DFT results

compound, method, remark, standard redox potential (vs. SHE) [V]
"aqueous one-electron redox couple [VO(OH)(H2O)4]⁺, H⁺/[V(OH)2(H2O)4]⁺", ωB97M-V/SMD//B3LYP-D4 with no outer waters, this method missed its lab check; the method's mean absolute error on like measurements is 0.49 V, 0.61